Calculated properties

Within SevenNet-0 (machine-learned potential), TaTiMo$_{2}$ [C2/m, No. 12] is found to have a volume of 16.6 Å³ per atom.

ordered In$_{0.5}$Al$_{0.5}$P [P3m1, No. 156] (ε$_{biax}$ = +1.5% in the (0001) plane) was studied in r2SCAN (remark: without LO-TO splitting), where its highest zone-center phonon frequency equals 412 cm⁻¹.

Within HSE12s, Y3PdIn2 [P-3m1] is found to have a calculated band gap of 0.00 eV.

Sc3Te2Se [P-3m1] was studied in HSE06, where its formation energy equals -1.40 eV per atom.

TaNb2N [Cmmm] (on the lattice of TaCr2N) was studied in r²SCAN+rVV10, where its calculated band gap equals 0.00 eV.

Nb$_{2}$RuMo [C2/m, No. 12] was studied in HSE06 (remark: without LO-TO splitting), where its highest zone-center phonon frequency equals 283 cm⁻¹.

Within PBEsol, Cd$_{3}$Hg$_{3}$S$_{2}$Se$_{4}$ [P3m1, No. 156] is found to have a formation energy of -0.39 eV per atom.

Within MGGAC, Zr2TiMo3N6 [P312] is found to have a density of states within about 0.4 eV of the Fermi level of 0.332 states/eV per atom.